Computed values

When PdAgRbF5 (Imma) is calculated with r²SCAN, the states at the Fermi level per eV per atom of its element (Ag 4d) is 0.72, the states at the Fermi level per eV per atom of its element (Pd 4d) is 0.51 and the states at the Fermi level per eV per atom of its element (F 2p) is 0.11.
We ran r²SCAN on Cu5Au (Cmmm) and found that its states at the Fermi level per eV per atom of its element (Cu 3d) is 0.10 and its states at the Fermi level per eV per atom of its element (Au 5d) is 0.092.
When SnY (Cmcm) is calculated with r²SCAN, the states at the Fermi level per eV per atom of its element (Y 4d) is 0.76, the states at the Fermi level per eV per atom of its element (Sn 5s) is 0.005 and the states at the Fermi level per eV per atom of its element (Sn 5p) is 0.25.
We ran r²SCAN on Y8SiP3Se4 (R-3m) and found that its states at the Fermi level per eV per atom of its element (Y 4d) is 0.51, its states at the Fermi level per eV per atom of its element (Si 3p) is 0.11, its states at the Fermi level per eV per atom of its element (P 3p) is 0.065 and its states at the Fermi level per eV per atom of its element (Se 4p) is 0.072.
We ran r²SCAN on Sn8Pt2Ni (P-1) and found that its states at the Fermi level per eV per atom of its element (Ni 3d) is 0.24, its states at the Fermi level per eV per atom of its element (Pt 5d) is 0.19, its states at the Fermi level per eV per atom of its element (Sn 5s) is 0.060 and its states at the Fermi level per eV per atom of its element (Sn 5p) is 0.32.
We ran r²SCAN on AlNi2La2 (Immm) and found that its states at the Fermi level per eV per atom of its element (La 5d) is 0.78, its states at the Fermi level per eV per atom of its element (La 4f) is 0.096, its states at the Fermi level per eV per atom of its element (Ni 3d) is 0.48 and its states at the Fermi level per eV per atom of its element (Al 3p) is 0.64.
We ran r2SCAN+rVV10 on Bi2SnMg (I-42d) and found that its states at the Fermi level per eV per atom of its element (Sn 5s) is 0.00, its states at the Fermi level per eV per atom of its element (Sn 5p) is 0.001, its states at the Fermi level per eV per atom of its element (Bi 6s) is 0.00 and its states at the Fermi level per eV per atom of its element (Bi 6p) is 0.004.
We ran r²SCAN on BaCr2As2 (I4/mmm) and found that its states at the Fermi level per eV per atom of its element (Ba 5d) is 0.16, its states at the Fermi level per eV per atom of its element (Cr 3d) is 0.86, its states at the Fermi level per eV per atom of its element (As 4s) is 0.023 and its states at the Fermi level per eV per atom of its element (As 4p) is 0.37.
We ran r2SCAN+rVV10 on Y2La2CSb2 (I4/mmm) and found that its states at the Fermi level per eV per atom of its element (La 5d) is 1.55, its states at the Fermi level per eV per atom of its element (La 4f) is 0.13, its states at the Fermi level per eV per atom of its element (Y 4d) is 0.87, its states at the Fermi level per eV per atom of its element (C 2p) is 0.16, its states at the Fermi level per eV per atom of its element (Sb 5s) is 0.007 and its states at the Fermi level per eV per atom of its element (Sb 5p) is 0.083.
We ran r2SCAN+rVV10 on K(NH3)2S (C2/c) and found that its states at the Fermi level per eV per atom of its element (N 2p) is 0.00, its states at the Fermi level per eV per atom of its element (H 1s) is 0.00 and its states at the Fermi level per eV per atom of its element (S 3p) is 0.00.
We ran r²SCAN on Zr5CBi3 (P6_3/mcm) and found that its states at the Fermi level per eV per atom of its element (Zr 4d) is 0.97, its states at the Fermi level per eV per atom of its element (C 2p) is 0.18, its states at the Fermi level per eV per atom of its element (Bi 6s) is 0.046 and its states at the Fermi level per eV per atom of its element (Bi 6p) is 0.14.
We ran r²SCAN on Y4ScAg3 (Pmmm) and found that its states at the Fermi level per eV per atom of its element (Y 4d) is 0.93, its states at the Fermi level per eV per atom of its element (Sc 3d) is 1.61 and its states at the Fermi level per eV per atom of its element (Ag 4d) is 0.057.
We ran r²SCAN on Hf2CuSi4 (Cmcm) and found that its states at the Fermi level per eV per atom of its element (Hf 5d) is 0.43, its states at the Fermi level per eV per atom of its element (Cu 3d) is 0.094 and its states at the Fermi level per eV per atom of its element (Si 3p) is 0.16.
When Rh6LaGeSb3 (P-6m2) is calculated with r²SCAN, the states at the Fermi level per eV per atom of its element (La 5d) is 0.40, the states at the Fermi level per eV per atom of its element (La 4f) is 0.059, the states at the Fermi level per eV per atom of its element (Rh 4d) is 0.68, the states at the Fermi level per eV per atom of its element (Ge 4s) is 0.011, the states at the Fermi level per eV per atom of its element (Ge 4p) is 0.22 and the states at the Fermi level per eV per atom of its element (Sb 5s) is 0.035.
We ran r2SCAN+rVV10 on Bi5S8 (F-43m) and found that its states at the Fermi level per eV per atom of its element (Bi 6s) is 0.11, its states at the Fermi level per eV per atom of its element (Bi 6p) is 0.017 and its states at the Fermi level per eV per atom of its element (S 3p) is 0.31.
We ran r²SCAN on SnIrNb6 (Pm-3) and found that its states at the Fermi level per eV per atom of its element (Nb 4d) is 1.06, its states at the Fermi level per eV per atom of its element (Ir 5d) is 0.59, its states at the Fermi level per eV per atom of its element (Sn 5s) is 0.036 and its states at the Fermi level per eV per atom of its element (Sn 5p) is 0.17.